* tetragonal Hf4WN5 (I4/mmm): PET-MAD-S 1.6 (machine-learned potential) volume 11 Å³ per atom
* tungsten(IV) sulfide, nanosheet, biaxial strain ε_∥ = +0.5%: Stillinger-Weber (force field) energy relative to the unstrained cell 0.685 meV/atom, mean in-plane stress, positive in tension 0.766 N/m
* Y2Cr5Mn (R3m): PBE volume 16 Å³ per atom
* TiAg3 (Pm-3m): PBEsol (remark: doubtful) net magnetic moment 0.5 μB per atom
* TiIrSi2 (P21/m), +2% biaxial strain in the (001) plane: r2SCAN volume 14 Å³ per atom
* SnPtTe4, nanosheet, biaxial strain ε_∥ = +3.6%: HSE03 electron affinity 5.0 eV
* Ca2TiSnO6 (P4/mmm): MACE-MPA-0 (machine-learned potential) formation energy -2.7 eV per atom
* WRuIr2 (Pmm2), +1% uniaxial strain along [001]: PBE density of states within about 0.2 eV of the Fermi level 0.601 states/eV per atom, mean Fermi velocity 4.893 10⁵ m/s, energy relative to the unstrained cell 2.224 meV/atom, uniaxial stress, positive in tension 4.911 GPa
* WMoN2 (Imm2), +2.4% uniaxial strain along [010]: PBEsol density of states within about 0.4 eV of the Fermi level 0.557 states/eV per atom
* tetragonal Ca2ZrHfO6 (P4mm): MACE-MPA-0 (machine-learned potential) volume 14 Å³ per atom
* orthorhombic MoCr2Si6 (C222): PET-OMat-S (machine-learned potential) volume 12 Å³ per atom
* rhombohedral NiRu (R-3m): PBEsol density of states within about 0.2 eV of the Fermi level 1.300 states/eV per atom, mean Fermi velocity 3.733 10⁵ m/s
* cubic BaTiO3 (Pm-3m), +0.75% biaxial strain in the (110) plane: PET-OMat-S (machine-learned potential) energy relative to the unstrained cell 1.566 meV/atom, mean in-plane stress, positive in tension 2.507 GPa
* trigonal HfZrS2Se2 (P-3m1), uniaxial strain ∥ [1-100]: +3%, transverse dimensions constant: HSE06@PBE calculated band gap 1.1 eV
* orthorhombic GaAlBN3 (Cmcm): SevenNet-0 (machine-learned potential) (remark: doubtful: it includes the strain energy of another functional's geometry) formation energy -0.6 eV per atom
* hexagonal Zr3MoN4 (P-6m2): LAK (remark: doubtful: it includes the strain energy of another functional's geometry) formation energy -1.3 eV per atom